DFT results

Formula, Symmetry, Functional, Result
Cs₂Fe₄GeO₉, "C2, #5", PBE+U, unit-cell parameter a 9.614 Å; lattice constant b 13.61 Å; unit cell dimension c 6.088 Å; interaxial angle β in the conventional cell 122.5 deg
eta-CNi₂W₄, -, PBE, unit-cell parameter a 11.32 Å